| formula | case | method | remark | n-type Schottky barrier for P away from the electrode relative to P toward it [eV] |
|---|---|---|---|---|
| FE Hf₀.₅Zr₀.₅O₂(111) (Pca2_1) between (111)-oriented molybdenum plates with no voltage across them | film: 6 cation layers, ordered alloy, single domain, electrodes: BCC Mo strained to film, interfaces: abrupt, polarization reference: cubic fluorite | RPBE on r²SCAN+rVV10 geometries | the same calculation in r2SCAN+rVV10 missed its lab check; the electrode is strained by up to 7.2%; includes any change in the interface's bonding | -0.26 |